Computed values

LaFe₆Pt₂TlSb₂₄(31̄2̄4) slab in R3̄, no spin by r2SCAN meta-GGA => work function 4.2 eV
Ti₂Nb(202̄1) slab in P6/mmm by r2SCAN meta-GGA => work function 3.4 eV
ThOsSb₃(211) slab in Pbcm by r2SCAN meta-GGA => work function 4.1 eV
CsAu₃(011̄8) slab in R3̄m by r2SCAN+rVV10 => work function 2.4 eV
YMnCu₄(110) slab in F4̄3m by r2SCAN meta-GGA => work function 3.9 eV
Mo₃C₂(120) slab in Pmn2₁ by r2SCAN meta-GGA => work function 3.9 eV
RbZn₂Sb₂(001) slab in I4/mmm by r2SCAN meta-GGA => work function 1.5 eV
AgIn₅(103) slab in P4/mmm by r2SCAN meta-GGA => work function 4.0 eV
ScZrTi(112̄2) slab in P6̄m2 by r2SCAN+rVV10 => work function 3.6 eV
Zr₈Re(101̄) slab in C2/m by r2SCAN meta-GGA => work function 3.9 eV
Ta2CN in P63/mmc, (10-12) surface by r2SCAN meta-GGA => work function 3.7 eV
La3RuN5 in P4/ncc, (102) surface by r2SCAN+rVV10 => work function 2.5 eV
Y₂MoRu₃(202̄5) slab in R3̄m by r2SCAN meta-GGA => work function 3.3 eV
Hf₅Si₃B(101̄0) slab in P6₃/mcm by GGA-PBEsol => work function 4.6 eV
SbBr4 in Fd-3m, (331) surface by r2SCAN+rVV10 => work function 6.0 eV
Re2B in P63/mmc, (0001) surface by r2SCAN meta-GGA => work function 4.7 eV
Ba₃Ge(010) slab in Cmcm by r2SCAN+rVV10 => work function 2.7 eV
TiNb₂C₃(110) slab in I4/mmm by r2SCAN meta-GGA => work function 3.6 eV
PbU2O2 in I4/mmm, (112) surface by r2SCAN meta-GGA => work function 3.0 eV
Fe₂CoNi(102) slab in P4/mmm by r2SCAN meta-GGA => work function 4.8 eV
B11 TiCu(102) slab by r2SCAN meta-GGA => work function 4.2 eV
Rb3Zn4As4I in P4/mmm, (104) surface by r2SCAN meta-GGA => work function 4.1 eV
CaGa₂Si₂As₂(011̄5) slab in R3̄m by r2SCAN meta-GGA => work function 4.0 eV
ZnSc₆N₄(114) slab in I4/mmm by r2SCAN meta-GGA => work function 2.8 eV
C15 TaCr₂(211) slab, no spin by r2SCAN+rVV10 => work function 4.3 eV
Zr₂Te₃(21̄1̄6) slab in R3̄ by r2SCAN+rVV10 => work function 4.1 eV
C54 NbSi₂(111) slab by r2SCAN meta-GGA => work function 4.5 eV; vs lab value: NbSi2 (P6222): work function 4.19 eV (298 K)
CaIn₄Sn₄(411) slab in I4/mmm by r2SCAN meta-GGA => work function 3.9 eV
TaW₂B(041) slab in Cmcm by r2SCAN meta-GGA => work function 4.3 eV
KZrS₂(0001) slab in R3̄m by r2SCAN meta-GGA => work function 2.2 eV
MgV2B6 in R-3m, (11-23) surface by r2SCAN meta-GGA => work function 4.4 eV
K₂Na₅F(011̄4) slab in P3̄m1 by r2SCAN meta-GGA => work function 2.5 eV